Calculations on LiAl7Ti8N16 (P-1) with r2SCAN yield a net magnetic moment μ of 0.00 μB/atom.
Calculations on Cd4BeS5 (I-4) with the study of doping limits (r2SCAN, against HSE06's band edges) yield an E_CBM − E_pin for n-type doping of -0.47 eV, a p-type doping limit relative to the valence band maximum of 0.03 eV and a larger of the n-type and p-type doping limits of 0.03 eV.
With r2SCAN, we obtain for the (110) WSi surface (P4/nmm) (slab: large) an Ead of C using r²SCAN of 1.50 eV, an Ead of O using r²SCAN of -0.99 eV and a r2SCAN adsorption energy of C relative to that of O of 2.487 eV.
Calculations on LTO La2CuO4 with r2SCAN+rVV10 yield a D_calc of 7.15 g cm⁻³, a ΔE vs. competing phases of 15 meV per atom and an E_coh per atom of 6.34 eV per atom. Measurements on it find a density of 7.03 g/cm³ (single crystal, annealed in N2).